We ran GGA-PBEsol on pseudomorphic Ta/TiN(100) with a clean substrate surface (remark: the same calculation in r2SCAN+rVV10 missed its lab check on wetting) and found that its ΔE per atom for adding monolayer 1 from unstrained bulk metal (< 0 for wetting) is 0.93 eV, its formation energy per atom of monolayer 2 relative to the unstrained bulk metal is 0.11 eV, its formation energy per atom of monolayer 3 relative to the unstrained bulk metal is 0.20 eV, its Δγ for the first monolayer, bulk-metal reference is 1.66 J/m2 and its cohesive energy per atom of the first monolayer on the substrate, including film–substrate bonding, vs. free atoms (positive = bound) is 8.00 eV.

We ran r2SCAN+rVV10 on pseudomorphic Nb/Pd(110) (remark: this method missed its lab check on wetting; the program warned about an electronic state; the slab's magnetism may be an artefact) and found that its ΔE per atom for adding monolayer 1 from unstrained bulk metal (< 0 for wetting) is -0.17 eV, its formation energy per atom of monolayer 2 relative to the unstrained bulk metal is 0.13 eV, its formation energy per atom of monolayer 3 relative to the unstrained bulk metal is 0.16 eV, its Δγ for the first monolayer, bulk-metal reference is -0.25 J/m2 and its cohesive energy per atom of the first monolayer on the substrate, including film–substrate bonding, vs. free atoms (positive = bound) is 6.93 eV.

We ran rev-vdW-DF2 on pseudomorphic Cu/Os(0001) (remark: the same calculation in r2SCAN+rVV10 missed its lab check on wetting) and found that its ΔE per atom for adding monolayer 1 from unstrained bulk metal (< 0 for wetting) is -0.28 eV, its formation energy per atom of monolayer 2 relative to the unstrained bulk metal is 0.03 eV, its formation energy per atom of monolayer 3 relative to the unstrained bulk metal is 0.07 eV, its Δγ for the first monolayer, bulk-metal reference is -0.69 J/m2, its cohesive energy per atom of the first monolayer on the substrate, including film–substrate bonding, vs. free atoms (positive = bound) is 3.88 eV and its energy change per atom on swapping the first monolayer with the substrate's outermost layer is 1.12 eV.

When pseudomorphic Pd/Rh(100) is calculated with RPBE (remark: the same calculation in r2SCAN+rVV10 missed its lab check on wetting; this method wrongly makes the bulk metal magnetic), the ΔE per atom for adding monolayer 1 from unstrained bulk metal (< 0 for wetting) is -0.33 eV, the formation energy per atom of monolayer 2 relative to the unstrained bulk metal is 0.00 eV, the formation energy per atom of monolayer 3 relative to the unstrained bulk metal is 0.04 eV and the Δγ for the first monolayer, bulk-metal reference is -0.72 J/m2.

We ran GGA-PBEsol on pseudomorphic Ni/W(110) (remark: the same calculation in r2SCAN+rVV10 missed its lab check on wetting) and found that its ΔE per atom for adding monolayer 1 from unstrained bulk metal (< 0 for wetting) is -0.40 eV, its formation energy per atom of monolayer 2 relative to the unstrained bulk metal is 0.51 eV, its formation energy per atom of monolayer 3 relative to the unstrained bulk metal is 0.35 eV, its Δγ for the first monolayer, bulk-metal reference is -0.91 J/m2, its cohesive energy per atom of the first monolayer on the substrate, including film–substrate bonding, vs. free atoms (positive = bound) is 5.86 eV and its energy change per atom on swapping the first monolayer with the substrate's outermost layer is 0.90 eV.

When pseudomorphic Pd/Ru(0001) is calculated with r2SCAN+rVV10 (remark: this method missed its lab check on wetting; this method wrongly makes the bulk metal magnetic), the ΔE per atom for adding monolayer 1 from unstrained bulk metal (< 0 for wetting) is -0.47 eV, the formation energy per atom of monolayer 2 relative to the unstrained bulk metal is 0.04 eV, the formation energy per atom of monolayer 3 relative to the unstrained bulk metal is 0.05 eV and the Δγ for the first monolayer, bulk-metal reference is -1.19 J/m2.

We ran GGA-PBEsol on pseudomorphic Ir/Ta(100) (remark: the same calculation in r2SCAN+rVV10 missed its lab check on wetting) and found that its ΔE per atom for adding monolayer 1 from unstrained bulk metal (< 0 for wetting) is -1.19 eV, its formation energy per atom of monolayer 2 relative to the unstrained bulk metal is 1.01 eV, its formation energy per atom of monolayer 3 relative to the unstrained bulk metal is 0.43 eV, its Δγ for the first monolayer, bulk-metal reference is -1.77 J/m2, its cohesive energy per atom of the first monolayer on the substrate, including film–substrate bonding, vs. free atoms (positive = bound) is 9.57 eV and its energy change per atom on swapping the first monolayer with the substrate's outermost layer is 0.47 eV.

We ran r2SCAN+rVV10 on a pseudomorphic Zr film on monolayer MoS₂ (remark: this method missed its lab check on wetting) and found that its ΔE per atom for adding monolayer 1 from unstrained bulk metal (< 0 for wetting) is 0.70 eV, its formation energy per atom of monolayer 2 relative to the unstrained bulk metal is -0.13 eV, its formation energy per atom of monolayer 3 relative to the unstrained bulk metal is 0.08 eV, its Δγ for the first monolayer, bulk-metal reference is 1.29 J/m2 and its cohesive energy per atom of the first monolayer on the substrate, including film–substrate bonding, vs. free atoms (positive = bound) is 5.25 eV.

When pseudomorphic W on monolayer WS2 is calculated with GGA-PBEsol (remark: the same calculation in r2SCAN+rVV10 missed its lab check on wetting), the ΔE per atom for adding monolayer 1 from unstrained bulk metal (< 0 for wetting) is 3.37 eV, the formation energy per atom of monolayer 2 relative to the unstrained bulk metal is -0.17 eV, the formation energy per atom of monolayer 3 relative to the unstrained bulk metal is 0.88 eV, the Δγ for the first monolayer, bulk-metal reference is 6.30 J/m2 and the cohesive energy per atom of the first monolayer on the substrate, including film–substrate bonding, vs. free atoms (positive = bound) is 5.77 eV.

We ran rev-vdW-DF2 on pseudomorphic Zr on bare ZrN(100) (remark: the same calculation in r2SCAN+rVV10 missed its lab check on wetting) and found that its ΔE per atom for adding monolayer 1 from unstrained bulk metal (< 0 for wetting) is 0.01 eV, its formation energy per atom of monolayer 2 relative to the unstrained bulk metal is -0.04 eV, its formation energy per atom of monolayer 3 relative to the unstrained bulk metal is 0.00 eV, its Δγ for the first monolayer, bulk-metal reference is 0.01 J/m2 and its cohesive energy per atom of the first monolayer on the substrate, including film–substrate bonding, vs. free atoms (positive = bound) is 6.34 eV.

When pseudomorphic Nb on Pt(111) is calculated with r2SCAN+rVV10 (remark: this method missed its lab check on wetting; the slab's magnetism may be an artefact), the ΔE per atom for adding monolayer 1 from unstrained bulk metal (< 0 for wetting) is -0.17 eV, the formation energy per atom of monolayer 2 relative to the unstrained bulk metal is 0.04 eV, the formation energy per atom of monolayer 3 relative to the unstrained bulk metal is 0.27 eV, the Δγ for the first monolayer, bulk-metal reference is -0.41 J/m2, the cohesive energy per atom of the first monolayer on the substrate, including film–substrate bonding, vs. free atoms (positive = bound) is 6.93 eV and the energy change per atom on swapping the first monolayer with the substrate's outermost layer is -1.35 eV.

We ran rev-vdW-DF2 on pseudomorphic Zr/TiN(100) with a clean substrate surface (remark: the same calculation in r2SCAN+rVV10 missed its lab check on wetting) and found that its ΔE per atom for adding monolayer 1 from unstrained bulk metal (< 0 for wetting) is -0.05 eV, its formation energy per atom of monolayer 2 relative to the unstrained bulk metal is 0.07 eV, its formation energy per atom of monolayer 3 relative to the unstrained bulk metal is 0.01 eV, its Δγ for the first monolayer, bulk-metal reference is -0.09 J/m2 and its cohesive energy per atom of the first monolayer on the substrate, including film–substrate bonding, vs. free atoms (positive = bound) is 6.40 eV.

We ran GGA-PBEsol on pseudomorphic Fe/MgO(100) with a clean substrate surface (remark: the same calculation in r2SCAN+rVV10 missed its lab check on wetting) and found that its ΔE per atom for adding monolayer 1 from unstrained bulk metal (< 0 for wetting) is 2.53 eV, its formation energy per atom of monolayer 2 relative to the unstrained bulk metal is -0.40 eV, its formation energy per atom of monolayer 3 relative to the unstrained bulk metal is 0.25 eV, its Δγ for the first monolayer, bulk-metal reference is 4.60 J/m2 and its cohesive energy per atom of the first monolayer on the substrate, including film–substrate bonding, vs. free atoms (positive = bound) is 3.13 eV.

We ran RPBE on pseudomorphic Os/Zr(0001) (remark: the same calculation in r2SCAN+rVV10 missed its lab check on wetting; the slab's magnetism may be an artefact) and found that its ΔE per atom for adding monolayer 1 from unstrained bulk metal (< 0 for wetting) is 0.69 eV, its formation energy per atom of monolayer 2 relative to the unstrained bulk metal is 1.94 eV, its formation energy per atom of monolayer 3 relative to the unstrained bulk metal is 1.02 eV, its Δγ for the first monolayer, bulk-metal reference is 1.20 J/m2, its cohesive energy per atom of the first monolayer on the substrate, including film–substrate bonding, vs. free atoms (positive = bound) is 6.91 eV and its energy change per atom on swapping the first monolayer with the substrate's outermost layer is -0.58 eV.

We ran rev-vdW-DF2 on pseudomorphic Fe/V(100) (remark: the same calculation in r2SCAN+rVV10 missed its lab check on wetting) and found that its ΔE per atom for adding monolayer 1 from unstrained bulk metal (< 0 for wetting) is -0.16 eV, its formation energy per atom of monolayer 2 relative to the unstrained bulk metal is -0.02 eV, its formation energy per atom of monolayer 3 relative to the unstrained bulk metal is 0.02 eV, its Δγ for the first monolayer, bulk-metal reference is -0.29 J/m2, its cohesive energy per atom of the first monolayer on the substrate, including film–substrate bonding, vs. free atoms (positive = bound) is 5.19 eV and its energy change per atom on swapping the first monolayer with the substrate's outermost layer is -0.02 eV.

We ran GGA-PBEsol on pseudomorphic Ti on Mo(110) (remark: the same calculation in r2SCAN+rVV10 missed its lab check on wetting) and found that its ΔE per atom for adding monolayer 1 from unstrained bulk metal (< 0 for wetting) is -0.55 eV, its formation energy per atom of monolayer 2 relative to the unstrained bulk metal is 0.08 eV, its Δγ for the first monolayer, bulk-metal reference is -1.27 J/m2, its cohesive energy per atom of the first monolayer on the substrate, including film–substrate bonding, vs. free atoms (positive = bound) is 6.37 eV and its energy change per atom on swapping the first monolayer with the substrate's outermost layer is 0.19 eV.

We ran RPBE on pseudomorphic W/Ir(110) (remark: the same calculation in r2SCAN+rVV10 missed its lab check on wetting) and found that its ΔE per atom for adding monolayer 1 from unstrained bulk metal (< 0 for wetting) is -0.02 eV, its formation energy per atom of monolayer 2 relative to the unstrained bulk metal is 0.53 eV, its formation energy per atom of monolayer 3 relative to the unstrained bulk metal is 0.26 eV, its Δγ for the first monolayer, bulk-metal reference is -0.03 J/m2, its cohesive energy per atom of the first monolayer on the substrate, including film–substrate bonding, vs. free atoms (positive = bound) is 7.67 eV and its energy change per atom on swapping the first monolayer with the substrate's outermost layer is -0.75 eV.

When pseudomorphic Nb on Rh(100) is calculated with rev-vdW-DF2 (remark: the same calculation in r2SCAN+rVV10 missed its lab check on wetting), the ΔE per atom for adding monolayer 1 from unstrained bulk metal (< 0 for wetting) is -0.21 eV, the formation energy per atom of monolayer 2 relative to the unstrained bulk metal is -0.13 eV, the formation energy per atom of monolayer 3 relative to the unstrained bulk metal is 0.22 eV, the Δγ for the first monolayer, bulk-metal reference is -0.47 J/m2 and the energy change per atom on swapping the first monolayer with the substrate's outermost layer is -0.87 eV.

When pseudomorphic Ir on Al(100) is calculated with RPBE (remark: the same calculation in r2SCAN+rVV10 missed its lab check on wetting), the ΔE per atom for adding monolayer 1 from unstrained bulk metal (< 0 for wetting) is -0.27 eV, the formation energy per atom of monolayer 2 relative to the unstrained bulk metal is 0.67 eV, the formation energy per atom of monolayer 3 relative to the unstrained bulk metal is -0.10 eV, the Δγ for the first monolayer, bulk-metal reference is -0.53 J/m2, the cohesive energy per atom of the first monolayer on the substrate, including film–substrate bonding, vs. free atoms (positive = bound) is 6.80 eV and the energy change per atom on swapping the first monolayer with the substrate's outermost layer is -1.28 eV.

When pseudomorphic Ru on Au(100) is calculated with rev-vdW-DF2 (remark: the same calculation in r2SCAN+rVV10 missed its lab check on wetting), the ΔE per atom for adding monolayer 1 from unstrained bulk metal (< 0 for wetting) is 2.06 eV, the formation energy per atom of monolayer 2 relative to the unstrained bulk metal is -0.38 eV, the formation energy per atom of monolayer 3 relative to the unstrained bulk metal is 0.86 eV, the Δγ for the first monolayer, bulk-metal reference is 3.87 J/m2, the cohesive energy per atom of the first monolayer on the substrate, including film–substrate bonding, vs. free atoms (positive = bound) is 5.10 eV and the energy change per atom on swapping the first monolayer with the substrate's outermost layer is -0.86 eV.

When pseudomorphic Mo on monolayer WSe2 is calculated with r2SCAN+rVV10 (remark: this method missed its lab check on wetting), the ΔE per atom for adding monolayer 1 from unstrained bulk metal (< 0 for wetting) is 3.76 eV, the formation energy per atom of monolayer 2 relative to the unstrained bulk metal is -0.77 eV, the formation energy per atom of monolayer 3 relative to the unstrained bulk metal is 1.31 eV, the Δγ for the first monolayer, bulk-metal reference is 6.38 J/m2 and the cohesive energy per atom of the first monolayer on the substrate, including film–substrate bonding, vs. free atoms (positive = bound) is 2.23 eV.

We ran GGA-PBEsol on a pseudomorphic Ru film on monolayer MoS₂ (remark: the same calculation in r2SCAN+rVV10 missed its lab check on wetting) and found that its ΔE per atom for adding monolayer 1 from unstrained bulk metal (< 0 for wetting) is 2.46 eV, its formation energy per atom of monolayer 2 relative to the unstrained bulk metal is 1.19 eV, its formation energy per atom of monolayer 3 relative to the unstrained bulk metal is 0.75 eV, its Δγ for the first monolayer, bulk-metal reference is 4.61 J/m2 and its cohesive energy per atom of the first monolayer on the substrate, including film–substrate bonding, vs. free atoms (positive = bound) is 5.31 eV.

When pseudomorphic Mo/Ta(110) is calculated with r2SCAN+rVV10 (remark: this method missed its lab check on wetting), the ΔE per atom for adding monolayer 1 from unstrained bulk metal (< 0 for wetting) is 0.08 eV, the formation energy per atom of monolayer 2 relative to the unstrained bulk metal is 0.08 eV, the formation energy per atom of monolayer 3 relative to the unstrained bulk metal is 0.08 eV, the Δγ for the first monolayer, bulk-metal reference is 0.17 J/m2, the cohesive energy per atom of the first monolayer on the substrate, including film–substrate bonding, vs. free atoms (positive = bound) is 5.90 eV and the energy change per atom on swapping the first monolayer with the substrate's outermost layer is -0.20 eV.

We ran rev-vdW-DF2 on pseudomorphic W/MgO(100) with a clean substrate surface (remark: the same calculation in r2SCAN+rVV10 missed its lab check on wetting) and found that its ΔE per atom for adding monolayer 1 from unstrained bulk metal (< 0 for wetting) is 3.47 eV, its formation energy per atom of monolayer 2 relative to the unstrained bulk metal is 0.00 eV, its formation energy per atom of monolayer 3 relative to the unstrained bulk metal is 0.54 eV, its Δγ for the first monolayer, bulk-metal reference is 6.32 J/m2 and its cohesive energy per atom of the first monolayer on the substrate, including film–substrate bonding, vs. free atoms (positive = bound) is 5.26 eV.

We ran rev-vdW-DF2 on pseudomorphic V/W(110) (remark: the same calculation in r2SCAN+rVV10 missed its lab check on wetting) and found that its ΔE per atom for adding monolayer 1 from unstrained bulk metal (< 0 for wetting) is -0.31 eV, its formation energy per atom of monolayer 2 relative to the unstrained bulk metal is -0.10 eV, its formation energy per atom of monolayer 3 relative to the unstrained bulk metal is 0.00 eV, its Δγ for the first monolayer, bulk-metal reference is -0.70 J/m2 and its energy change per atom on swapping the first monolayer with the substrate's outermost layer is 0.02 eV.

We ran GGA-PBEsol on pseudomorphic Ru/Ni(111) (remark: the same calculation in r2SCAN+rVV10 missed its lab check on wetting) and found that its ΔE per atom for adding monolayer 1 from unstrained bulk metal (< 0 for wetting) is 0.75 eV, its Δγ for the first monolayer, bulk-metal reference is 2.30 J/m2 and its cohesive energy per atom of the first monolayer on the substrate, including film–substrate bonding, vs. free atoms (positive = bound) is 7.02 eV.

We ran r2SCAN+rVV10 on pseudomorphic Hf/TiC(100) with a clean substrate surface (remark: this method missed its lab check on wetting) and found that its ΔE per atom for adding monolayer 1 from unstrained bulk metal (< 0 for wetting) is 0.12 eV, its formation energy per atom of monolayer 2 relative to the unstrained bulk metal is -0.28 eV, its formation energy per atom of monolayer 3 relative to the unstrained bulk metal is 0.18 eV, its Δγ for the first monolayer, bulk-metal reference is 0.21 J/m2 and its cohesive energy per atom of the first monolayer on the substrate, including film–substrate bonding, vs. free atoms (positive = bound) is 6.56 eV.

When pseudomorphic W/Nb(110) is calculated with GGA-PBEsol (remark: the same calculation in r2SCAN+rVV10 missed its lab check on wetting), the ΔE per atom for adding monolayer 1 from unstrained bulk metal (< 0 for wetting) is 0.55 eV, the formation energy per atom of monolayer 2 relative to the unstrained bulk metal is 0.03 eV, the formation energy per atom of monolayer 3 relative to the unstrained bulk metal is 0.09 eV, the Δγ for the first monolayer, bulk-metal reference is 1.17 J/m2, the cohesive energy per atom of the first monolayer on the substrate, including film–substrate bonding, vs. free atoms (positive = bound) is 8.59 eV and the energy change per atom on swapping the first monolayer with the substrate's outermost layer is -0.55 eV.

We ran rev-vdW-DF2 on pseudomorphic Au on monolayer WSe2 (remark: the same calculation in r2SCAN+rVV10 missed its lab check on wetting) and found that its ΔE per atom for adding monolayer 1 from unstrained bulk metal (< 0 for wetting) is 1.26 eV, its formation energy per atom of monolayer 2 relative to the unstrained bulk metal is 0.18 eV, its formation energy per atom of monolayer 3 relative to the unstrained bulk metal is -0.02 eV, its Δγ for the first monolayer, bulk-metal reference is 2.14 J/m2 and its cohesive energy per atom of the first monolayer on the substrate, including film–substrate bonding, vs. free atoms (positive = bound) is 2.11 eV.

We ran GGA-PBEsol on pseudomorphic Cu on monolayer h-BN (remark: the same calculation in r2SCAN+rVV10 missed its lab check on wetting) and found that its ΔE per atom for adding monolayer 1 from unstrained bulk metal (< 0 for wetting) is 0.94 eV, its formation energy per atom of monolayer 2 relative to the unstrained bulk metal is 0.14 eV, its formation energy per atom of monolayer 3 relative to the unstrained bulk metal is -0.02 eV, its Δγ for the first monolayer, bulk-metal reference is 2.79 J/m2 and its cohesive energy per atom of the first monolayer on the substrate, including film–substrate bonding, vs. free atoms (positive = bound) is 3.13 eV.

When pseudomorphic Re on Mg(0001) is calculated with RPBE (remark: the same calculation in r2SCAN+rVV10 missed its lab check on wetting), the ΔE per atom for adding monolayer 1 from unstrained bulk metal (< 0 for wetting) is 3.06 eV, the formation energy per atom of monolayer 2 relative to the unstrained bulk metal is -0.43 eV, the formation energy per atom of monolayer 3 relative to the unstrained bulk metal is 0.98 eV, the Δγ for the first monolayer, bulk-metal reference is 5.43 J/m2, the cohesive energy per atom of the first monolayer on the substrate, including film–substrate bonding, vs. free atoms (positive = bound) is 3.98 eV and the energy change per atom on swapping the first monolayer with the substrate's outermost layer is -1.13 eV.

When pseudomorphic Au/Mg(0001) is calculated with GGA-PBEsol (remark: the same calculation in r2SCAN+rVV10 missed its lab check on wetting), the ΔE per atom for adding monolayer 1 from unstrained bulk metal (< 0 for wetting) is -0.18 eV, the formation energy per atom of monolayer 2 relative to the unstrained bulk metal is 0.26 eV, the formation energy per atom of monolayer 3 relative to the unstrained bulk metal is 0.14 eV, the Δγ for the first monolayer, bulk-metal reference is -0.32 J/m2, the cohesive energy per atom of the first monolayer on the substrate, including film–substrate bonding, vs. free atoms (positive = bound) is 3.91 eV and the energy change per atom on swapping the first monolayer with the substrate's outermost layer is -0.55 eV.